compound; symmetry; case; theory; remark; result
a-In-Sn-Zn-O (In:Sn:Zn = 3:1:2) containing an H_i defect; -; N = 145 atoms, sample 3; hybrid DFT (HSE06); "a learned potential made the glass; the activation energy is too high, to judge by measurements on In-Ga-Zn oxides"; long-range diffusion barrier relative to the most stable site, q = +1 1.16 eV
Os; No. 194; Ti diffusing by the vacancy mechanism, Os-site substitutional–vacancy pair, vacancy also on the Os site; optB86b-vdW on r²SCAN geometries; the same calculation in r2SCAN missed its lab check on differences between solutes; "activation energy of diffusion with equilibrium vacancies 6.32 eV; activation energy of diffusion at a fixed vacancy concentration 3.02 eV"